Calculated properties

[HSE06 ΔSCF on r2SCAN+rVV10 geometries] 4H-SiC(0001):OH (all top Si atoms singly terminated), C atom (bonded to 3 H and C; one of 3 alike) of intact adsorbed AlEt3, surface coverage 1.02 nm⁻² (remark: its lab check passed, but had no case like this; an idealized termination): C 1s core ionization energy (relative to the vacuum level of the surface with no adsorbate, calibrated using one experimental peak) = 288.69 eV, C 1s BE shift from the substrate signal = 0.84 eV
[r2SCAN ΔSCF on r2SCAN+rVV10 geometries] bare Co(0001) surface, O atom (in C5MoO5; bonded to C, and to Co of the surface; one of 2 alike) of reacted Mo(CO)6 (split into C5MoO5 (on Co) and CO (on Co)), surface coverage 1.19 nm⁻² (remark: its lab check passed, but had no case like this; other products may be lower): O 1s binding energy (referenced to the Fermi level, calibrated to one measured line) = 531.09 eV
[ωB97M-V/SMD//B3LYP-D4 with no outer waters] [Co(HO2)(O2)(H2O)4]⁰(aq), octahedral, quintet, ligand bound by 2 O, protonated at O; ligand, in any protonation state: peroxide (remark: a ligand is largely a radical, so the oxidation state is only formal): E_HOMO = -8.608 eV, LUMO energy level (E_LUMO, potentially a diffuse state) = 0.222 eV, continuum-model energy of solvation = -225.1 kJ mol⁻¹, electric dipole moment = 16.86 D
[r2SCAN with HSE06 band edges] rocksalt magnesia, P-on-Mg substitution (P(Mg)), each chemical potential set to the energy per atom of the pure element (remark: an unsure finite-size correction; not checked against measurements): ΔHf (EF = E_VBM + Eg/2) = 5.92 eV, energetically most favorable charge state, Fermi level halfway between VBM and CBM = 3 e
[HSE06] β-silicon nitride, interstitial C (C(i)), net magnetization 1 μB (q = -3), 0 μB (q = -4), metastable geometry for q = -3 (remark: one charge is never the lowest (negative U); the same atoms are lower as another defect; an unsure charge correction; such values missed their lab check): relaxation energy in charge state -3, from the equilibrium geometry of charge state -4 = 1.26 eV, electron–phonon coupling strength (Huang–Rhys factor) in charge state -3, from the geometry of charge state -4 = 17, effective phonon energy ħΩ in charge state -3, along the -3/-4 configuration coordinate = 66 meV, relaxation energy in charge state -4, from the equilibrium geometry of charge state -3 = 1.52 eV, electron–phonon coupling strength (Huang–Rhys factor) in charge state -4, from the geometry of charge state -3 = 18, effective phonon energy ħΩ in charge state -4, along the -3/-4 configuration coordinate = 81 meV
[ωB97M-V/SMD//B3LYP-D4] Si–Si bond rupture in aqueous medium with HF as the etching species (silicon represented by the cluster Si(SiH3)(OH)F–SiH3), with 3 extra explicit water molecules and 1 M etchant, via an associative route (remark: this method missed its lab check): electronic energy of the post-reactive complex measured from the reactants at infinite separation = -155.6 kJ mol⁻¹
[ωB97M-V/C-PCM//B3LYP-D4 with no outer waters] the aqueous equilibrium [Ge(H2O)4]²⁺ + Cl⁻ ⇌ [GeCl(H2O)2]⁺ + 2 H2O (remark: the same calculation in ωB97M-V/SMD missed its lab check): decadic logarithm of the complexation constant at 25 °C = 14.2
[PBEsol on r2SCAN geometries] extra Mo atom in amorphous fluorosilicate glass (SiOF) with 7% F, charge state +3, EF at midgap, averaged over the lowest-energy site of each cell (remark: not checked against measurements; the glass is a bond-switching model): heat of solution relative to bulk Mo = 9.10 eV, dissolution energy with respect to a free Mo atom = 1.98 eV
[transition-state theory on rev-vdW-DF2//r2SCAN+rVV10] bare TiN(100), reaction RuCp2 → C10H9Ru* + H* (by C-H scission, with the H going to the surface's N; RuCp2 = bis(cyclopentadienyl)ruthenium) at a full inhibitor layer of butylphosphonic acid (bound by BuPO3H2 → PC4H10O3* + ½ H2; 5.6 per nm²), 1.78 nm² cell, gas at 10 Pa (remark: not checked against measurements; a surface atom is drawn up, over an unknown barrier; from a constrained structure, not a true saddle; its electronic state is in doubt; the final products' energy is unknown; with estimated vibrations): log10 of the net rate per site in s⁻¹ at 150 °C, for this reaction in the absence of competing ones = -169.9, log10 of the net rate per site in s⁻¹ at 250 °C, for this reaction in the absence of competing ones = -137.4, log10 of the net rate per site in s⁻¹ at 350 °C, for this reaction in the absence of competing ones = -115.2
[PBEsol] beta-gallia (C2/m), interstitial Ni (Ni(i)), minimum-energy geometry along the jump path (remark: a rival form or path lies close; not checked against measurements): relaxation volume at charge +2, Fermi level at the top of the valence band = 14.7 Å³, defect relaxation volume in charge state +2 at EF = E_CBM = 29.4 Å³
[r2SCAN+rVV10] a shorted capacitor of polar (Pca21) HfO2 (001) between RhAl(110) electrodes, 8 cation planes thick, CsCl-type RhAl strained to fit the film, abrupt single-domain model, polarization counted from cubic fluorite, at the interface that the polarization points away from (remark: not checked against measurements): 2D density of O(film)···Al(electrode) close contacts = 10.2 per nm², smallest interatomic separation between film-side O and electrode-side Al = 1.78 Å, mean contact distance between the film's oxygen and the electrode's aluminum atoms = 1.89 Å, 2D density of O(film)···Rh(electrode) close contacts = 5.1 per nm², smallest interatomic separation between film-side O and electrode-side Rh = 2.20 Å, mean contact distance between the film's oxygen and the electrode's rhodium atoms = 2.26 Å
[B2GP-PLYP-D3(BJ)//ωB97X-D3(BJ)] dissociative electron capture by gaseous NbOF3 to give NbF3 + O⁻ (remark: not checked against measurements; a ground state's spin is unsure): 0 K thermochemical threshold energy = 6.55 eV
[ωB97M-V/SMD//B3LYP-D4] second transition state in the aqueous cleavage of the Si-O bond of Si(OSiH3)2(CH3)-OSiH3 (a cluster model of a low-k organosilicate) by water (helped by NH3), 3 further explicit waters, etchant at 1 mol/L, associative path; at this point: Si-O breaks: Si–O(leaving group) Wiberg bond index = 0.22, partial charge on the central Si from IAO population analysis = 1.77 e, leaving O atom charge (IAO) = -1.02 e
[transition-state theory on r2SCAN+rVV10] SiO2 glass of ordinary density modelled by the bond-switching method, one N2 molecule, one amorphous cell, at its Si7O7 ring bottleneck, nearest atom 2.38 Å from the center in the gas-free matrix, minimum penetrant–matrix distance N–O 2.53 Å (remark: this method missed its lab check on average over such films; the glass is a bond-switching model; uncertain by an order of magnitude or more; this model of silica is too open, and so too permeable): base-10 logarithm of the gas permeability of that cell in mol/(m·s·Pa) at 25 °C in the dilute limit = -28.5, base-10 logarithm of the gas permeability of that cell in mol/(m·s·Pa) at 200 °C in the dilute limit = -23.6, base-10 logarithm of the gas permeability of that cell in mol/(m·s·Pa) at 400 °C in the dilute limit = -21.1, base-10 logarithm of the gas permeability of that cell in mol/(m·s·Pa) at 900 °C in the dilute limit = -18.5
[rev-vdW-DF2//r2SCAN+rVV10] initially bare wurtzite ZnO(10-10), after replacing 4.5 O per nm² by 2 Br each, 1.34 nm² cell (remark: a rebuilt layer, which a real surface needn't reach): surface-modification-induced change in vacuum level relative to the electrostatic potential at the slab center = 0.53 eV
[scalar-relativistic r2SCAN] two-atom system of uncharged Mn and Te in free space, lowest electronic state found, head-on collision, vs. center-of-mass energy (remark: not checked against measurements): r_min at 1 eV = 1.873 Å, r_min at 3 eV = 1.792 Å, r_min at 10 eV = 1.623 Å, r_min at 30 eV = 1.400 Å, r_min at 100 eV = 1.118 Å, r_min at 300 eV = 0.864 Å
[PBE0-D3(BJ)/SMD//B3LYP-D4] Ge–O bond cleavage in GeCl(OH)2-OGeH3 (a cluster model of GeO2) by F⁻ in aqueous solution, with 3 extra explicit water molecules and 1 M etchant, via an associative route (remark: this method missed its lab check): maximum Gibbs energy rise from the reactants or any minimum to a later transition state at 25 °C = 60.7 kJ mol⁻¹, per-bond log10 TST rate (rate in s⁻¹) for 1 M etchant at T = 25 °C = 2.2
[r2SCAN + Boltzmann transport] Al-terminated θ-CuAl2(110) roughened by a compact island of about half a monolayer of its own atoms, cut with its top layer 1.35 Å above the next (Al) layer, termination variant 1, 163 Å² surface cell (remark: this method missed its lab check on pure metals): drift-momentum loss fraction 1 − p on electron scattering (specular = 0) = 0.856, ⟨Δρ·d⟩ per surface, average over current directions, thick film = 11.21 μΩ cm nm, (ρ − ρ_bulk)·d per surface of a thick film, current parallel to [001] = 11.05 μΩ cm nm, (ρ − ρ_bulk)·d per surface of a thick film, current parallel to [1-10] = 11.35 μΩ cm nm
[r2SCAN-D4//ωB97X-D3(BJ)] the gas-phase dissociative ionization e⁻ + CHBr3 → CHBr2 + Br⁺ + 2 e⁻: 0 K thermochemical threshold energy = 14.22 eV
[r2SCAN with HSE06 band edges] sphalerite zinc(II) selenide, interstitial Ni (Ni(i)), under the most favourable growth conditions for the dopant, Δμ_Ni = 0 eV relative to the elemental phase (remark: a lower state may be missing; the defect may not keep this charge in a larger cell; an unsure finite-size correction; not checked against measurements): formation energy at the VBM for charge state +3 = 1.24 eV
[PBEsol] wurtzite Al0.67Sc0.33N alloyed with Be at 8.33% of the metal sites and O at 8.33% of the non-metal sites, stress-free, single Al28Sc16Be4N44O4 special quasirandom structure, collective polarization reversal through the hexagonal-BN-like intermediate (remark: the same calculation in r2SCAN+rVV10 missed its lab check; real films switch at far lower fields): intrinsic Ec from the steepest slope of the path (forward) = 8.0 MV/cm, intrinsic switching field from the maximum slope of the energy path, backward = 9.0 MV/cm
[HSE06 on r2SCAN geometries] amorphous Al2SiO5 with one added Mg atom, charge state +2, averaged over cells (remark: not checked against measurements; a learned potential made the glass; a lower path may be missing): effective migration barrier over 10 Å, measured from the lowest site = 2.09 eV
[harmonic transition-state theory on rev-vdW-DF2] HCOOH* → HCOO* + H* on Mo(110) precovered with 10.7 O/nm², in-plane cell area 1.12 nm² (remark: this method missed its lab check on clean surfaces' barriers; the layer has a lower arrangement that the search missed; counts from the reactant's rearranged layer; the top may be too high, as its layer is in a higher form than the reactant's; any barrier to entering the layer is left out): log10 of the reactive uptake coefficient at 300 °C, excluding site blocking by the layer = -2.5
[optB88-vdW//rev-vdW-DF2] Ru(CH3COCHCOCH3)3 adsorbed on the (10-15) face of ruthenium, acac: acetylacetonate (remark: the same calculation in rev-vdW-DF2 missed its lab check on binding energies): ΔG_ads (harmonic approximation, 200 °C, 10 Pa) = -3.89 eV, ΔG_ads (harmonic approximation, 300 °C, 10 Pa) = -3.51 eV, ΔG_ads (harmonic approximation, 400 °C, 10 Pa) = -3.13 eV
[rev-vdW-DF2] Al(C2H5)Cl adsorbed on the (110) facet of Al3Ti with Al as the terminating layer (remark: this method missed its lab check): formation energy w.r.t. Al(s) + CH4(g) + HCl(g) + H2(g) = -0.95 eV
[HISS] O vacancy with 2 neighboring O replaced by 2 N, near the a-HfO2/a-InGaZn4O7 interface, within non-crystalline InGaZn4O7, 0.6 Å from interface no. 1 (remark: one site in one model; a metastable level in HSE06; includes a wider rearrangement of the stack; the same calculation in HSE06 missed its lab check): Fermi level above the amorphous InGaZn4O7 VBM at which charge states +1 and 0 have equal formation energy = 2.22 eV
[HSE06 on r2SCAN geometries] a-InZnO (In:Zn = 1:2), O atom (bonded to 2 In and 2 Zn; 3.00 Å from the defect) at an O vacancy (charge +2; the missing O was bonded to 3 In and 1 Zn; nearest metals In at 2.3 Å, Zn at 2.5 Å, In at 2.7 Å, In at 3.2 Å and In at 3.3 Å) (remark: such values missed their lab check; a learned potential made the glass): ¹⁷O quadrupolar coupling constant C_Q = 2.97 MHz
[r2SCAN] non-crystalline InGaZnO4 formed by cooling at 3 kelvin per picosecond, O atom (bonded to 2 Ga and 1 Zn; 2.75 Å from the defect) at an O vacancy holding two H (charge 0; as two H on metals; the missing O was bonded to 1 In, 1 Ga and 2 Zn; nearest metals Ga at 1.9 Å, Zn at 2.2 Å, In at 2.4 Å, Zn at 2.5 Å and Ga at 3.5 Å) (remark: not checked against measurements; a learned potential made the glass; with the core hole its sign may differ): initial-state O 1s binding energy relative to the average for oxygen in the defect-free film = -0.14 eV, initial-state O 1s core-level shift (CLS) from the same atom's binding energy in the pristine structure = 0.00 eV
[transition-state theory on r2SCAN+rVV10 (no better than guessing on published processes)] bare Cu(111) versus amorphous SiO2 with 4.1 OH per nm², initial uptake of isopropoxodimethylaluminium after the inhibitor butanethiol (100 Pa; a full layer wherever it stays), precursor at 10 Pa (remark: this method missed its lab check on sticking probabilities; first steps on ideal surfaces, not a film's selectivity; one patch of a glass that a learned potential made; the reference surface relaxed to a lower form; the slab has a lower form; this approach missed its lab check on selectivity; uptake on Cu(111) is rough; uptake on SiO2 may be too high): log10 of the uptake rate ratio of Cu(111) to SiO2 at 150 °C = -37.8, log10 of the uptake rate ratio of Cu(111) to SiO2 at 250 °C = -31.7
[harmonic transition-state theory on optB88-vdW//rev-vdW-DF2] loss of one H atom from adsorbed CHNH to the Ni(111) surface, leaving HCN* and H* (remark: the same calculation in rev-vdW-DF2 missed its lab check on barriers): 200 °C forward rate constant, log10(k/s⁻¹) = 2.0, 300 °C forward rate constant, log10(k/s⁻¹) = 4.0, 400 °C forward rate constant, log10(k/s⁻¹) = 5.5, log10 of the reverse rate coefficient in s⁻¹ per surface site at 300 °C, for unit coverages of the reacting species = 1.2
[HSE06//r2SCAN+rVV10] Si0.5Ge0.5(100)-(2×1) with one H per dimer atom, after taking up 0.8 HCl per nm², reaction HCl(g) → HCl(surface, split or whole), surface area of 1.23 nm² per cell (remark: r2SCAN+rVV10 missed its lab check on metals; a rebuilt layer, which a real surface needn't reach; one random arrangement of the alloy): average reaction energy from zero to this coverage = -0.70 eV
[r2SCAN + spin-orbit coupling + Boltzmann transport with a constant mean free path] NbNiGe (Pnma), structure optimized with r2SCAN, axes chosen so that c > a > b (remark: the same calculation in r2SCAN missed its lab check; so anisotropic that a polycrystal's value can lie far from the mean): low-field Hall coefficient R0 for H ∥ a at T = 295 K = 0.065 ×10⁻¹⁰ m³/C, ordinary low-field Hall coefficient RH for B ∥ b at 295 K (negative for electrons) = 1.47 ×10⁻¹⁰ m³/C, ordinary part of the weak-field Hall coefficient at 295 K for H//c (RH < 0 if electron-like) = -2.22 ×10⁻¹⁰ m³/C, directional mean of the ordinary Hall coefficient for ωcτ ≪ 1 at 295 K (RH < 0 for electrons) = -0.228 ×10⁻¹⁰ m³/C